Computed values

DFT (r2SCAN) predicts that an O-for-Cl substitution in AsClHg3S4 (P6_3mc) (1 out of 4) (remark: doubtful: it relaxed to a cell whose proportions differ from the given one's by over 8%) has a total spin magnetic moment of the cell of 1 μB and a largest atomic spin magnetic moment of 0.139 μB.

DFT (r2SCAN) predicts that a C-for-N substitution (next to 1 Ga, 2 Ge and 1 Zn) in Ga2Ge3N8Zn3 (P-4) (1 out of 16) has a ΔE_sub of 2.82 eV.

DFT (r2SCAN) gives a (0 1 0)-oriented surface of ordered Sn0.25Si0.25Ge0.5 (Pmc2_1) (H-terminated 7.1 Å slab) a centre-to-centre vertical distance between the film's highest and lowest atoms other than hydrogen of 4.631 angstrom and a minimum interatomic distance excluding H atoms of 2.391 angstrom.

DFT (r2SCAN) gives a (1 1 0)-oriented surface of Cl6KV (F-43m) (film 6.8 angstroms in thickness) an EA of 6.39 eV.

r2SCAN+D3(BJ)+SOC gives a (1 1 0)-oriented surface of C4HfNZr4 (I4/mmm) (film 9.3 angstroms in thickness) (remark: doubtful: it includes the strain energy of another functional's geometry) a γ_surf of 2.00 J m⁻².

r2SCAN+D3(BJ)-ATM gives MoO12Ta4W (C2/m) (remark: doubtful: it includes the strain energy of another functional's geometry) a ΔEf of -2.51 eV atom⁻¹.

DFT (r2SCAN) predicts that Si substituting for Ga (4-fold site) in SrFeGa4 (Pmma) (1 in 16) (remark: doubtful: a label or description may not fit the structure that was computed) has a ΔE_sub of 0.04 eV.

r2SCAN+rVV10 predicts that a freestanding sheet of germanium(II) telluride (GeTe) (R-3m) (1-layer slab) has an average nearest-neighbor distance of 2.744 angstrom, a thickness t measured between outermost atomic centres of 4.806 angstrom and a lattice parameter a of 4.002 angstrom.

DFT (LDA) predicts that a (1 0 0)-oriented surface of AlIn2N3 (I-4m2) (film 6.7 angstroms in thickness) (remark: doubtful: it includes the strain energy of another functional's geometry) has a γ_surf of 1.89 J m⁻².

hybrid DFT (HSE06) gives ScInCr2O8 (P-3m1) a median energy of optical transitions of 6.821 eV.

rev-vdW-DF2 predicts that Ir2Mg3RhSn3 (P-62m) has a near-Fermi-level density of states (DOS, window half-width ≈ 0.4 eV) of 0.427 states/eV per atom.

MACE-MPA-0 (machine-learned potential) predicts that neutral antisite Ge on the Rh sublattice (site 3 of 3) in Ge4Rh5Sr2 (Fmmm) (33-atom cell, μi = μi(pure element)) has a defect formation enthalpy ΔHf of 1.53 eV.

hybrid DFT (HSE06) gives a Cr-for-Ag substitution in silver tetracyanoborate (AgBC4N4) (P-43m) (1 out of 4) a computed largest gap near EF of 3.070 eV, a computed gap between the highest occupied and lowest unoccupied levels of 3.070 eV, a total spin magnetic moment of the cell of 5 μB and a largest atomic spin magnetic moment of 3.615 μB.

DFT (r2SCAN) gives a (0 1 0)-oriented surface of Ge3Si2Sn (Cmc2_1) (H-terminated 10.5 Å slab) an EA of 3.62 eV.

DFT (r2SCAN) predicts that AgNiSc2 (P4/mmm) has a ΔEf of -0.38 eV atom⁻¹.

SOGGA gives Ba6RhSb2 (P31m) a near-Fermi-level density of states (DOS, window half-width ≈ 0.4 eV) of 0.845 states/eV per atom.